## ordered Ta0.5Nb1.5BC in Cm
HSE06 results
remark: doubtful: the cell and its end members may not have kept one structure
energy of mixing from TaNb3B4 and TaNb3C4 in the Cm structure: 395.2 meV/atom